{"formula": "ZnFe2(AsO3)2(OH)2", "sg": "C2/m", "xc": "r2SCAN+U", "formation energy [eV per atom]": -1.4}
{"formula": "NiPd3Hg2Al3", "sg": "I4mm", "xc": "r²SCAN", "formation energy [eV per atom]": -0.6}
{"formula": "Nb3V2Ge3C", "sg": "P63/mcm", "xc": "r2SCAN+rVV10", "formation energy [eV per atom]": -0.6}
{"formula": "S1 Te1 W1", "sg": "Pnnm, no. 58", "xc": "r2SCAN+rVV10", "formation energy [eV per atom]": -0.5}
{"formula": "F3 O3 Tc1 Zn1", "sg": "Pmn2₁, no. 31", "xc": "r²SCAN", "formation energy [eV per atom]": -1.9}
{"formula": "lithium bicarbonate", "sg": "P2₁/c, no. 14", "xc": "r2SCAN+rVV10", "formation energy [eV per atom]": -1.7}
{"formula": "As3 In3 Mg1 Te1", "sg": "R3m, no. 160", "xc": "r2SCAN+rVV10", "formation energy [eV per atom]": -0.5}
{"formula": "Ga11 Hf19 Os25", "sg": "I4, no. 79", "xc": "r²SCAN", "formation energy [eV per atom]": -0.6}
{"formula": "Al2 Bi1 Ti4", "sg": "I4/mmm, no. 139", "xc": "r²SCAN", "formation energy [eV per atom]": -0.3}
{"formula": "Mg2InIrTeO8", "sg": "C2", "xc": "r²SCAN", "formation energy [eV per atom]": -1.7}
{"formula": "Hf2 N1 Tl1", "sg": "P6₃/mmc, no. 194", "xc": "r2SCAN+rVV10", "formation energy [eV per atom]": -1.1}
{"formula": "Al3 Cu1 Ga1 Ge8 Li3 N16", "sg": "P1, no. 1", "xc": "r²SCAN", "formation energy [eV per atom]": -0.6}
{"formula": "Co16 Ga1 Ge15 Nb16", "sg": "P4̄2m, no. 111", "xc": "GGA-PBEsol", "formation energy [eV per atom]": -0.6}
{"formula": "Ga4 Ni1 Sm1", "sg": "Cmcm, no. 63", "xc": "r²SCAN", "formation energy [eV per atom]": -0.6}
{"formula": "Ag1 Au1 Se4", "sg": "P2₁/m, no. 11", "xc": "r2SCAN+rVV10", "formation energy [eV per atom]": -0.1}
{"formula": "Ni1 O7 S2", "sg": "P2₁/c, no. 14", "xc": "r2SCAN+U", "formation energy [eV per atom]": -1.4}
{"formula": "Ba1 La2 N40 Si28", "sg": "P1, no. 1", "xc": "r²SCAN", "formation energy [eV per atom]": -1.3}
{"formula": "F12 H6 Pb1 Zn1", "sg": "R3̄, no. 148", "xc": "r2SCAN+rVV10", "formation energy [eV per atom]": -1.9}
{"formula": "LaTl7", "sg": "Fm-3m", "xc": "r²SCAN", "formation energy [eV per atom]": -0.2}
{"formula": "V6Cu7Al", "sg": "C2/m", "xc": "r²SCAN", "formation energy [eV per atom]": 0.0}
{"formula": "F1 K1 Mo1 O3", "sg": "P2₁/m, no. 11", "xc": "r²SCAN", "formation energy [eV per atom]": -2.4}
{"formula": "C6 Hf2 In1 Sb1 Zr5", "sg": "P3m1, no. 156", "xc": "r²SCAN", "formation energy [eV per atom]": -0.9}
{"formula": "Pd1 Te4 Zr2", "sg": "C2/m, no. 12", "xc": "r²SCAN", "formation energy [eV per atom]": -0.9}
{"formula": "C7 Na2 Ta6", "sg": "P3̄m1, no. 164", "xc": "r²SCAN", "formation energy [eV per atom]": -0.4}
{"formula": "ordered Sn₀.₈Ge₀.₂O", "sg": "P4/n, no. 85", "xc": "r²SCAN", "formation energy [eV per atom]": -1.3}
{"formula": "N28 O4 Zr23", "sg": "C2/m, no. 12", "xc": "r²SCAN", "formation energy [eV per atom]": -1.9}
{"formula": "Cu3In", "sg": "Pm-3m", "xc": "r²SCAN", "formation energy [eV per atom]": 0.0}
{"formula": "ordered BaTe₀.₅S₀.₅", "sg": "R3̄m, no. 166", "xc": "r2SCAN+rVV10", "formation energy [eV per atom]": -2.2}
{"formula": "Al1 Hf11 Si1 Ti35", "sg": "Pm, no. 6", "xc": "r²SCAN", "formation energy [eV per atom]": 0.0}
{"formula": "Cd1 Hf1 N2", "sg": "R3̄m, no. 166", "xc": "r2SCAN+rVV10", "formation energy [eV per atom]": -1.0}
{"formula": "Ca7 F48 Nb8 Sn1", "sg": "Cm, no. 8", "xc": "r²SCAN", "formation energy [eV per atom]": -3.5}
{"formula": "Ag1 O3 Pt1", "sg": "Cmmm, no. 65", "xc": "r²SCAN", "formation energy [eV per atom]": -0.5}